First-principles data

According to RPBE, a dangling bond on an As atom bonded to one Al, one Ga and one In, near the interface of Al₂O₃ with As-terminated In₀.₅Ga₀.₅As(001) (1.0 Å into the In0.5Ga0.5As from interface 2, the lower As-terminated (001) face of In0.5Ga0.5As against Al2O3, total charge 0, reaction: As-H + HCl → As-Cl + H2) (remark: one path at one site in one model; an end point may not be fully relaxed; the path dips below its end; not checked against measurements) has an EFS relative to isolated neutral passivated site + HCl(g) of 1.46 eV.
According to HSE, a near-interface Si dangling bond with two O and one Si back-bonds at SiO₂ on Si(110) (1.4 Å into the amorphous SiO2 from interface 1, total charge 0, reaction: Si-H + HCl → Si-Cl + H2) (remark: one path at one site in one model; the products have a lower arrangement; not checked against measurements) has an EFS relative to isolated neutral passivated site + HCl(g) of 0.26 eV.